DFT results

compound & symmetry & case & theory & remark & result \\
\hline
amorphous phase of InGaZnO4 (270 K/ps quench) & - & O atom (bonded to 2 In and 1 Ga; 3.96 Å from the defect) at interstitial H (charge -1; as H on metal; nearest metals Ga at 1.6 Å, Ga at 2.2 Å, In at 2.2 Å, Ga at 2.8 Å and Zn at 3.0 Å) & HSE06 on r2SCAN geometries & such values missed their lab check; a learned potential made the glass; usually not the lowest form at this charge & ¹⁷O C_Q 5.14 MHz \\
gas-phase dissociative ionization e⁻ + SiMe3 → SiMe2⁺ + CH3 + 2 e⁻ & - & - & r2SCAN-D4//ωB97X-D3(BJ) & not checked against measurements & reaction threshold energy from thermochemistry at 0 K 10.28 eV \\
aminated monoclinic HfO2(001), with 3.8 bridging NH2 and 3.8 bridging OH per nm² & - & etch step *Hf + *NH2 + HCl(g) + H2O(g) → *Hf-Cl + H2O(g) + NH3(g) (HCl turning NH2 into NH3, with H2O as the proton's relay), 1.06 nm² surface cell & HSE06-D3(BJ)//r2SCAN+rVV10 & not checked against measurements; a barrierless path may exist; a better way to the gas may need less; a lower path may exist; the barrier may be largely the molecule's release from another site; the surface is metastable, as it has a lower form & overall activation energy with desorption included, taken as the largest climb from any state to a later one 1.55 eV \\
CH3C(CH2)CH2* → TMM* + H* on the Ru(0001) surface & - & tmm: trimethylenemethane & r2SCAN+rVV10//rev-vdW-DF2 & the same calculation in rev-vdW-DF2 missed its lab check & activation energy (Ea) relative to the adsorbed reactant state 0.38 eV \\
the reaction cyclo[C(CH2CH3)(O)CHCHCHCH]* → (EtCp)* + O* on Rh(211) & - & - & r2SCAN+rVV10//rev-vdW-DF2 & not checked against measurements; the slab's lower magnetic state isn't used & reaction energy for separately adsorbed reactants and products -1.00 eV \\
the aqueous cleavage of the Zr-N bond of Zr(OH)3-NH2 (a cluster model of the oxidised surface of a nitride of Zr) by OH⁻ & - & 3 further explicit waters, etchant at 1 mol/L, hydrolysis & ωB97M-V/SMD//B3LYP-D4 & this method missed its lab check; includes the metal's uptake of water; the metal may hold too few waters & relative Gibbs energy of the pre-reactive complex (25 °C, separated reactants as zero) -127.9 kJ mol⁻¹; Gibbs free energy of activation for Zr–N bond cleavage at 25 °C relative to the separated reactants -88.0 kJ mol⁻¹; Gibbs free energy change from the separated reactants to the product complex at 25 °C -116.3 kJ mol⁻¹ \\
6-layer stack of InSe in AbbA BccB AbbA BccB AbbA BccB stacking & - & site order: bottom to top, uppercase = anion & rev-vdW-DF2 & not checked against measurements & out-of-plane distance between the interfacial atomic planes of layers 1 and 2 from the bottom 3.013 Å; out-of-plane distance between the interfacial atomic planes of layers 2 and 3 from the bottom 3.006 Å; out-of-plane distance between the interfacial atomic planes of layers 3 and 4 from the bottom 3.004 Å; out-of-plane distance between the interfacial atomic planes of layers 4 and 5 from the bottom 3.007 Å; out-of-plane distance between the interfacial atomic planes of layers 5 and 6 from the bottom 3.015 Å \\
alpha-quartz silica & P3221 & substitutional vanadium on the Si site, net spin moment: 1 μB for charge 0, 2 μB for charge -1 & r²SCAN & - & ΔQ in the one-dimensional configuration coordinate diagram (0/-1) 1.94 amu^½ Å; largest single-atom relaxation between charge states 0 and -1 0.14 Å \\
a-Si3N4 with 4.3 NH2/nm² and 4.3 NH/nm² & - & reaction NH2* + BuCCH → C6H9* + NH3 (BuCCH = 1-hexyne), in-plane cell area 1.16 nm², pressure of the gas 10 Pa & transition-state theory on optB88-vdW//r2SCAN+rVV10 & r2SCAN+rVV10 missed its lab check on sticking probabilities; its edge-sharing tetrahedra may be unusually reactive; one patch of a glass that a learned potential made; the slab has a lower form; with estimated vibrations & decadic logarithm of the rate coefficient in s⁻¹ for reaction out of the adsorbed state at 250 °C -6.4 \\
non-crystalline Al2O3 with 7.2 surface OH groups per square nanometer & - & reaction EtOH → OEt* + H* (by O-H scission; EtOH = ethanol), 1.11 nm² supercell & r2SCAN+rVV10 & one patch of a glass that a learned potential made; the slab has a lower form & dTS(H–O) of the bond formed in the reaction 1.09 Å; dTS(O–Al) of the bond formed in the reaction 1.81 Å; O–H separation at the saddle point for the bond that breaks 1.37 Å; lower limit of the transition-state imaginary frequency 163 1/cm \\
Cu-terminated θ-CuAl2(211) with a flat, clean surface & - & cleaved so that the top layer lies 0.21 Å above the next layer, (Al), 1×1 cell & r²SCAN & - & Δd12/d12 81.5 % \\
non-crystalline TiO2 with 4.1 surface OH groups per square nanometer & - & reaction C4H12NSi* + H2 → C4H13NSi + H* at a full inhibitor layer of bis(dimethylamino)dimethylsilane (bound by SiMe2(NMe2)2 + H* → SiC4H12N* + C2H7N; 2.0 per nm²), 1.46 nm² supercell & rev-vdW-DF2//r2SCAN+rVV10 & r2SCAN+rVV10 missed its lab check on layers' densities and losses; one patch of a glass that a learned potential made; the saddle covers only part of the step & ETS − EIS, with the adsorbed state as initial state (IS) 2.06 eV; ETS − E(separated reactants) 2.02 eV \\